DFT results

Compound & Case & Theory & Remark & Vibrational frequency of B in the fixed host (lowest of three modes) [cm⁻¹] & Vibrational frequency of B in the fixed host (middle of three modes) [cm⁻¹] & Vibrational frequency of B in the fixed host (highest of three modes) [cm⁻¹] \\
\hline
subsurface interstitial B under the N-terminated ε-TaN(10-11) surface & 1.2 B atoms/nm², most stable site up to 2.15 Å deep & rev-vdW-DF2 & metastable, as a structure with a displaced host atom lies over 1 eV lower & 339 & 595 & 893 \\